Computed values

Interstitial Si in ZnInGaO4 [R3m] (ordered model, charge +4, no free-carrier scattering, averaged over directions) was studied in r²SCAN + T-matrix and Boltzmann transport (remark: this method missed its lab check on dopants that give free carriers; the defect's scattering is probably a little low; rough, as it's largely extrapolated to long waves; the real, disordered material conducts heat much less well; rough, as an atom is too loosely held to be harmonic; its structure depends on the supercell's size), where its phonon thermal conductivity at 300 K and a defect density of 1 × 10²¹ cm⁻³ equals 3.11 W/(m·K).
Within PBEsol (partly with r²SCAN force constants) + T-matrix and Boltzmann transport, carbon-site barium in 4H-carborundum (4H structure, defect on C_h with net charge +2 and 2 unpaired electrons, carrier scattering not included, 1e20 defects per cm³, mean over crystal directions) (remark: the same calculation in r2SCAN missed its lab check on dopants that give free carriers; the defect's scattering is probably a little low; leaves out scattering by the defect's spin or reorientation; from a small supercell, whose images affect the defect strongly; sensitive to a small gap between the defect's levels) is found to have a phonon thermal conductivity at 300 K with defect-induced force-constant changes but no mass difference of 151 W/(m·K).
Chlorine in an interstitial position in wurtzite gallium mononitride [P63mc, No. 186] (charge +1, defect conc. 1E20 cm-3, w/o free-carrier scattering) was studied in HSE06 (partly with r²SCAN force constants) + T-matrix and Boltzmann transport (remark: the same calculation in r2SCAN missed its lab check on dopants that give free carriers; the defect's scattering is probably a little low; rough, as a distortion around the defect is nearly unstable), where its κ_lat perpendicular to c at 300 K equals 62.0 W/(m·K) and its c-axis lattice thermal conductivity κL at 300 K equals 55.9 W/(m·K).
Interstitial Si in alpha-Ga2O3 [R-3c] (charge +4, no free-carrier scattering, 1e20 defects/cm³, averaged over directions) was studied in PBEsol (partly with r²SCAN force constants) + T-matrix and Boltzmann transport (remark: the same calculation in r2SCAN missed its lab check on dopants that give free carriers; the defect's scattering is probably a little low), where its lattice thermal conductivity at 300 K with defect scattering from force-constant changes only (defect mass neglected) equals 11.0 W/(m·K).